First-principles data

## GeSb2Se4 (R-3m, rhombohedral), conduction electrons
r²SCAN with spin–orbit coupling results
remark: The undoped crystal's own electrons and holes change the coefficient by 10 μV/K or more up to 10¹⁹ per cm³ at 600 K and up to 10¹⁹ at 900 K, and the second set's often at heavier doping and lower temperature too. Those values, of which some even have their sign reversed, hang on the gap, and on giving electrons and holes the same relaxation time. r2SCAN usually makes a gap too narrow. HSE06 gives these bands a gap of 0.30 eV
Seebeck coefficient at 600 K (doping 1e+18 per cm³): -100 μV/K
Seebeck coefficient at 600 K (doping 1e+19 per cm³): -228 μV/K
Seebeck coefficient at 600 K (doping 1e+20 per cm³): -123 μV/K

## Mg4CdS5 (P3m1), holes
HSE06 with spin–orbit coupling results
Seebeck coefficient at 600 K (doping 1e+18 per cm³): 578 μV/K
Seebeck coefficient at 600 K (doping 1e+19 per cm³): 380 μV/K
Seebeck coefficient at 600 K (doping 1e+20 per cm³): 191 μV/K
Seebeck coefficient at 600 K (doping 1e+21 per cm³): 54 μV/K

## tetragonal O3PbTe, hole transport
r²SCAN with spin–orbit coupling results
Seebeck coefficient at 600 K (doping 1e+18 per cm³): 788 μV/K
Seebeck coefficient at 600 K (doping 1e+19 per cm³): 590 μV/K
Seebeck coefficient at 600 K (doping 1e+20 per cm³): 392 μV/K
Seebeck coefficient at 600 K (doping 1e+21 per cm³): 197 μV/K

## Ca2PN3 (Cmce), electrons
r²SCAN with spin–orbit coupling results
Seebeck coefficient at 600 K (doping 1e+18 per cm³): -592 μV/K
Seebeck coefficient at 600 K (doping 1e+19 per cm³): -396 μV/K
Seebeck coefficient at 600 K (doping 1e+20 per cm³): -223 μV/K
Seebeck coefficient at 600 K (doping 1e+21 per cm³): -104 μV/K